Compound  Symmetry  Functional  Shear modulus of elasticity [GPa]  E [GPa]  Negative ratio of transverse to axial strain  Density [g/cm3]  Modulus of hydrostatic compression [GPa]  Universal anisotropic index
rhombohedral Sc2AsS  R-3m  r²SCAN  65.9  161  0.22  4.27  96.0  0.41
tetragonal Au8Pd4Sr  I4/mmm  r²SCAN  32.3  89.3  0.38  14.5  127  1.3